First-principles data

- Al4Te2SeS (P3m1, no. 156): PBE+D3(BJ) lowest Γ-point phonon frequency excluding acoustic modes (imaginary reported as negative) 22.85 cm⁻¹
- rhombohedral perovskite KNbO3, biaxial ε_∥ = +1.6%, (0001) plane: PET-OMAD-S (machine-learned potential) lowest Γ-point phonon frequency excluding acoustic modes (imaginary reported as negative) 159.8 cm⁻¹
- SrAl2TiO6 (I-42m): SevenNet-0 (machine-learned potential) lowest Γ-point phonon frequency excluding acoustic modes (imaginary reported as negative) -252.1 cm⁻¹
- wurtzite HgTe (P63mc, no. 186), biaxial ε_∥ = -1.5%, (11-20) plane: DFT (PBEsol) lowest Γ-point phonon frequency excluding acoustic modes (imaginary reported as negative) 15.39 cm⁻¹
- In2Bi (P6/mmm): DFT (PBE) lowest Γ-point phonon frequency excluding acoustic modes (imaginary reported as negative) -39.10 cm⁻¹
- SnSSe, freestanding sheet: DFT-LDA lowest Γ-point phonon frequency excluding acoustic modes (imaginary reported as negative) -103.8 cm⁻¹
- WO3 (P-421m): r2SCAN meta-GGA lowest Γ-point phonon frequency excluding acoustic modes (imaginary reported as negative) -54.24 cm⁻¹
- hexagonal close-packed Ir, pressure: 20 GPa: MEAM (force field) lowest Γ-point phonon frequency excluding acoustic modes (imaginary reported as negative) 153.4 cm⁻¹
- CsCl (Pm-3m), -1.5% biaxial strain in the (110) plane: AM05 lowest Γ-point phonon frequency excluding acoustic modes (imaginary reported as negative) 84.04 cm⁻¹
- YTiO3 (Pm-3m): MACE-MPA-0 (machine-learned potential) lowest Γ-point phonon frequency excluding acoustic modes (imaginary reported as negative) -137.6 cm⁻¹
- GeS (R3m, no. 160), biaxial ε_∥ = -1.5%, (0001) plane: MACE-MPA-0 (machine-learned potential) (remark: doubtful: it relaxed to a cell whose proportions differ from the given one's by over 8%) lowest Γ-point phonon frequency excluding acoustic modes (imaginary reported as negative) 151.0 cm⁻¹
- Sb4S3SeTe2, freestanding sheet, uniaxially strained by +1% along a shortest lattice vector: DFT (PBEsol) lowest Γ-point phonon frequency excluding acoustic modes (imaginary reported as negative) 31.14 cm⁻¹